{"formula": "C at the Σ5 (001) twist GB in bcc W", "case": "ground-state solute position, one solute per 1.00 nm² of boundary", "xc": "r2SCAN", "nearest W neighbour distance from the C solute [Å]": 2.15, "Bader charge of the C solute [e]": -1.63, "Voronoi volume VV of solute C [Å3]": 10.5}